{"formula": "rutile titania", "sg": "P4₂/mnm", "case": "Br_O, Br doping level: 12.5%", "xc": "DFT-HSE06", "calculated gap between the highest occupied and lowest unoccupied levels [eV]": 1.009, "total spin magnetic moment of the cell [μ_B]": 1, "maximum spin magnetic moment on a single atom [μ_B]": 0.332}
{"formula": "(110)-oriented tetragonal SnPtO₄ surface", "sg": "I4₁md", "case": "11.6 Å thick film", "xc": "DFT-r2SCAN", "E_vac − E_CBM [eV]": 6.42}
{"formula": "monoclinic Fe₄Pt₂Pd₃", "sg": "C2/m", "xc": "DFT-r2SCAN", "closest atom–atom distance [angstrom]": 2.639}
{"formula": "trigonal Pt₃NiAl₅", "sg": "P3m1", "case": "Pb_Al (site 4 of 5), site fraction 1/20", "xc": "DFT-HSE06", "DOS within ~0.4 eV of EF [states/eV per atom]": 0.378}
{"formula": "(101̄0)-oriented trigonal HgBi₂ surface", "sg": "P3̄m1", "case": "11.7 Å thick film", "xc": "DFT-HSE06", "WF [eV]": 4.23}
{"formula": "(100)-oriented tetragonal rubidium calcium trichloride surface", "sg": "I4/mcm", "case": "11.0 Å thick film", "xc": "DFT-PBEsol", "E_vac − E_CBM [eV]": 2.12}
{"formula": "trigonal TaWS₂Se₂", "sg": "P3m1", "xc": "r2SCAN+D3(BJ)", "lattice parameter a [angstrom]": 3.310, "c [angstrom]": 12.65}
{"formula": "hexagonal MgCu₂", "sg": "P6₃/mmc", "case": "Ag_Mg, site fraction 1/12", "xc": "AM05", "remark": "doubtful: it includes the strain energy of another functional's geometry", "ΔE_sub [eV]": 0.36}